Calculations on ZrSeTe in I212121 with DFT (r2SCAN) yield a volume of 38 Å³ per atom. With DFT-PBEsol, we obtain for Cr4Mo3 in C2/m a density of states within about 0.2 eV of the Fermi level of 0.751 states/eV per atom. Calculations on RuCuZn2 in R-3m with vdW-DF3-opt2 (remark: doubtful: it includes the strain energy of another functional's geometry) yield an energy of formation of 0.0 eV per atom. Calculations on Mg5ZnSe3Te3 in P3m1 with DFT (r2SCAN) yield a mean electron mass of 0.20 electron masses.